Sc-substituted wurtzite AlN (4.17% cation-site substitution), cell and ions relaxed to zero stress, one Al$_{46}$Sc$_{2}$N$_{48}$ SQS cell, single ferroelectric domain by r2SCAN => elastic constant C11 392 GPa, elastic constant C12 139 GPa, elastic constant C13 110 GPa, elastic constant C33 358 GPa, elastic constant C44 119 GPa
dissociation of an isolated TaF$_{5}$ molecule into TaF$_{4}$ and F⁻ upon capture of a free electron by CCSD(T)//ωB97X-D3(BJ) (remark: not checked against measurements) => thermochemical threshold energy at 0 K 2.67 eV
amorphous gallium zinc oxide with an atomic Ga:Zn ratio of 1:1, O atom (neighbours Ga at 1.91 Å (which has 4 O), Ga at 1.91 Å (4 O), Zn at 2.01 Å (3 O), Zn at 2.14 Å (4 O); 2.68 Å from the defect) at an O vacancy holding one H (charge +1; as H on metal; the missing O was bonded to 1 Ga and 3 Zn; nearest metals Zn at 1.7 Å, Zn at 1.8 Å, Zn at 2.6 Å, Ga at 3.2 Å and Ga at 3.2 Å) by r2SCAN (remark: such values missed their lab check; a learned potential made the glass; includes a lasting rearrangement of the glass) => quadrupole coupling C_Q of ¹⁷O 2.62 MHz, field-gradient asymmetry η 0.84
hydroxylated monoclinic HfO$_{2}$(001) (bridging OH density 7.6 nm⁻²), band of the symmetric Si-C stretch of CH3 bonded to Si (one mode per cell) at the reacting site after the step O-H* + SiMe3(NMe2) → O-SiMe3* + HNMe2, slab model with a cell area of 1.1 nm² by r2SCAN+rVV10 (remark: such values missed their lab check in r2SCAN+rVV10; the product may have lower forms) => harmonic wavenumber 622 cm-1, harmonic wavenumber with D in place of H 549 cm-1
H-atom loss on electron ionization of gaseous TaHF$_{2}$ (products: TaF$_{2}$⁺ + H + 2 e⁻) by B2GP-PLYP-D3(BJ)//ωB97X-D3(BJ) (remark: not checked against measurements; a ground state's spin is unsure) => thermochemical threshold energy at 0 K 11.14 eV
gas-phase oxidative addition Rh(C2H4)(acac) + CH3CH2I → Rh(C2H4)(C2H5)(acac)I, acac: acetylacetonate by ωB97X-D3(BJ) => activation entropy at 298 K and 1 bar (from separated reactants, singlet path) -189.7 J/(mol K), zero-point contribution to the activation enthalpy (from separated reactants, singlet path) 1.6 kJ/mol
amorphous indium zinc oxide with an atomic In:Zn ratio of 1:2, In atom (bonded to 5 O; to 6 O without the defect; 2.62 Å from the defect) at an O vacancy holding two H (charge 0; as two H on metals; the missing O was bonded to 4 In; nearest metals In at 2.3 Å, In at 2.6 Å, In at 2.6 Å, In at 2.8 Å and Zn at 3.0 Å) by LAK on r2SCAN geometries (remark: such values missed their lab check, which had only other elements; a learned potential made the glass) => quadrupole coupling C_Q of ¹¹⁵In 351 MHz
isolated neutral Be–K diatomic system, most stable electronic state found within the spin-unrestricted approach by scalar-relativistic ωB97M-V (remark: unlike r2SCAN's) => net number of unpaired spins (1.6 Å apart) 1
non-crystalline In–Ga–Zn oxide with [In]:[Ga]:[Zn] = 4:2:3, In atom (neighbours O at 2.06, 2.06, 2.07 and 2.07 Å; nearest metal Ga at 3.18 Å; 4.78 Å from the defect) at an O vacancy (charge +1; the missing O was bonded to 1 In, 1 Ga and 1 Zn; nearest metals Ga at 1.9 Å, Zn at 2.3 Å, In at 2.6 Å, Zn at 3.0 Å and In at 3.5 Å) by r2SCAN (remark: a learned potential made the glass; it may ionize in a larger cell; this form is never the stable one in HSE06) => net s spin on the atom (in its PAW sphere) 0.005 electrons, net p spin on the atom (in its PAW sphere) 0.001 electrons, net d spin on the atom (in its PAW sphere) 0.000 electrons
the gas-phase dissociative electron attachment e⁻ + AlCl3(thf) → AlCl3⁻ + THF, thf: tetrahydrofuran by B2GP-PLYP-D3(BJ)//ωB97X-D3(BJ) (remark: not checked against measurements) => thermochemical threshold energy at 0 K 0.32 eV
polar o-Hf$_{0.5}$Zr$_{0.5}$O$_{2}$ with 3.12% of the cations replaced by Ca and 1.56% of the O sites left vacant as compensation, uniform cation-plane-crossing switching path through Pbcm (oxygen crosses), (111) film, ε$_{biax}$ = +2%, one quasirandom Zr$_{16}$Hf$_{15}$CaO$_{63}$ cell by r2SCAN+rVV10 (remark: not checked against measurements) => switching barrier 157.5 meV per formula unit, energy of the reversed state relative to the start, with the dopants left in place -0.7 meV per formula unit, spontaneous polarization (half the charge switched along c) 69.5 μC/cm², spontaneous polarization (normal to the film) 39.5 μC/cm²
β-Si3N4(0001) with 6.0 NH2 and 6.0 NH per nm², band of the symmetric N-H stretch of NH2 bonded to Mo (one mode per cell) at the reacting site after the step N-MoF5* + NH3 → N-MoF4(NH2)* + HF (earlier: MoF6 binds at N-H and loses F as HF; one surface proton had also moved), 1.5 nm² cell by PBEsol (remark: the product may have lower forms) => mean length of the stretching bonds 1.022 Å